Calculated properties

AgAl(100) surface in No. 129, t_film = 8.6 Å by EAM (force field) -> surface energy σ 1.07 J m⁻²